Calculated properties

Within PBE, TiSnPb2O6 (I4/m, no. 87) is found to have a mean electron mass of 0.37 electron masses. Within AM05, SnZrSr2O6 (P4/mmm, no. 123) is found to have a mean electron mass of 0.32 electron masses.